Calculated properties

Q: What does HISS give for delafossite copper indium oxide (+4.5% shear deformation between [1-100] and [11-20])?
A: The mean electron mass is 0.48 electron masses.